Simulation summary

Q: What does HSE06 give for DyAl2Si2 (P-3m1) (remark: not the ground state)?
A: The computed band gap is 0.0 eV.